| compound | symmetry | case | method | remark | isotropic hyperfine interaction with the ²⁹Si nucleus [MHz] | anisotropic part b of the silicon-29 hyperfine interaction (where A∥ = a + 2b) [MHz] |
|---|---|---|---|---|---|---|
| Si (silicon) | - | point defect Sc<sub>i</sub>, charge +1, spin 1, about C3v symmetry, nucleus: Si with 4 Si at 2.31 to 2.44 Å and 1 Sc at 2.55 Å, 2.55 Å from the atom with the most spin | PBEsol on HSE06 geometries | the ground state is unsure; the isotropic part lacks core polarization | 3.56 | 0.28 |
| 4H-SiC | P63mc | Cr on Si's site, 4H polytype, charge +1, spin 1/2, on the hexagonal site of Si, about C1 symmetry, nucleus: Si with 4 C at 1.88 to 1.90 Å, 3.1 Å from the atom with the most spin, mean of 2 alike | r2SCAN on HSE06 geometries | the isotropic part lacks core polarization | -33.3 | -2.40 |
| beta-silicon nitride | P6<sub>3</sub>/m, hexagonal | point defect Y<sub>Si</sub>, charge -2, spin 1/2, about Cs symmetry, nucleus: Si with 4 N at 1.71 to 1.74 Å, 4.63 Å from the atom with the most spin | r2SCAN on HSE06 geometries | this charge is never the stable one; the isotropic part lacks core polarization | -107 | -5.18 |
| α-quartz SiO2 | P3221 | Cu on Si's site, charge -1, spin 1, about C2 symmetry, nucleus: Si with 4 O at 1.60 to 1.62 Å, 5.91 Å from the atom with the most spin, mean of 2 alike | PBEsol on HSE06 geometries | the isotropic part lacks core polarization | -0.98 | -0.17 |